First-principles data

Cu5Ge (No. 65) by r²SCAN -> Fermi-level density of states 0.29 per eV per atom
CsBaHgBr5 (No. 15) by r2SCAN+rVV10 -> volume 42.0 Å3/atom
Ir2PdZn8 (No. 65) by r²SCAN -> average Ir Bader charge -1.04 e, average Pd Bader charge -0.85 e, average Zn Bader charge 0.37 e
Ca2IrPtN (No. 123) by r²SCAN -> imaginary part of the dielectric constant due to interband transitions at 3 eV 6.7, imaginary part of the dielectric constant due to interband transitions at 5 eV 4.2